Simulation summary

HSE06 on r2SCAN+rVV10 geometries gives TiO2 (anatase, 8 f.u.) with B on 1 of the Ti sites and F on 1 of the O sites (lowest arrangement found, stress-free, space group P1) (remark: not checked against measurements) a calculated band gap of 3.78 eV.
HSE06 on r2SCAN+rVV10 geometries predicts that P42/nmc-phase HfO2 whose cation sites are 6.25% Gd and whose O sites are 1.56% vacant, the vacancies compensating the dopant (clamped to the polar phase's (111) plane at +2% biaxial strain, in its own lowest orientation, one quasi-random Hf30Gd2O63 cell) (remark: not checked against measurements; the tetragonal cell is distorted, and is tetragonal only on average; 4f levels left out) has a calculated band gap (counting any defect levels) of 5.96 eV.
r²SCAN gives zincblende Al0.67Sc0.33N with 6.25% Ge and 2.08% charge-compensating vacancies on the cation sublattice (stress-free, one quasi-random Al28Sc16Ge3N48 cell) (remark: the same calculation in HSE06 missed its lab check) a calculated band gap (counting any defect levels) of 2.31 eV.
HSE06 on r2SCAN+rVV10 geometries predicts that wurtzite Al0.75Sc0.25N with 8.33% Y on the cation sublattice ((0001) film at -1% biaxial strain, one quasi-random Al32Sc12Y4N48 cell, lowest unconstrained path found for polarization reversal in 48 formula units) has a calculated band gap (at the transition state) of 4.38 eV.
HSE06 on r2SCAN+rVV10 geometries predicts that ZrO2:Gd (Pca2₁, 6.25% cation-site substitution, 1.56% of O sites vacant for charge balance) ((111) film at -2% biaxial strain, one quasi-random Zr30Gd2O63 cell) (remark: not checked against measurements; the polar phase is strongly distorted; 4f levels left out) has a calculated band gap (counting any defect levels) of 5.35 eV.
HSE06 on r2SCAN+rVV10 geometries predicts that antipolar orthorhombic (Pbca) Hf0.5Zr0.5O2 with Al on 6.25% of the cation sites and compensating vacancies on 1.56% of the O sites (clamped to the polar phase's (001) plane at -3% biaxial strain, in its own lowest orientation, one quasi-random Hf15Zr15Al2O63 cell) (remark: not checked against measurements) has a calculated band gap (counting any defect levels) of 5.27 eV.
HSE06 on r2SCAN+rVV10 geometries gives Pca2₁ ZrO2 with 6.25% Ti on the cation sites ((001) film at -2% biaxial strain, one quasi-random Zr30Ti2O64 cell, lowest unconstrained path found for polarization reversal in 32 formula units) a calculated band gap (at the transition state) of 4.75 eV.
HSE06 on r2SCAN+rVV10 geometries predicts that wurtzite AlN with 4.17% Y on the cation sublattice (stress-free, one quasi-random Al46Y2N48 cell, uniform polarization reversal through the layered hexagonal structure) has a calculated band gap (at the transition state) of 4.37 eV.
HSE06 gives polar orthorhombic (Pca21) ZrO2 with Y on 6.25% of the cation sites, Ti on 3.12% of the cation sites and compensating vacancies on 1.56% of the O sites (stress-free, one quasi-random Zr29Y2TiO63 cell) (remark: not checked against measurements) a calculated band gap (counting any defect levels) of 4.52 eV.
HSE06 gives polar orthorhombic (Pca21) ZrO2 with N on 3.12% of the anion sites and compensating vacancies on 1.56% of the O sites (stress-free, Zr32O61N2 cell) (remark: not checked against measurements) a calculated band gap (counting any defect levels) of 4.71 eV.
HSE06 on r2SCAN+rVV10 geometries gives polar orthorhombic (Pca21) Hf0.5Zr0.5O2 with Yb on 12.5% of the cation sites and compensating vacancies on 3.12% of the O sites (stress-free, one quasi-random Hf14Zr14Yb4O62 cell) (remark: not checked against measurements; 4f levels left out) a calculated band gap (counting any defect levels) of 5.33 eV.
LDA predicts that wurtzite GaN with Ca on 8.33% of the cation sites and Si on 8.33% of the cation sites ((0001) film at +2% biaxial strain, one quasi-random Ga40Ca4Si4N48 cell) (remark: the same calculation in HSE06 missed its lab check) has a calculated band gap (counting any defect levels) of 1.65 eV.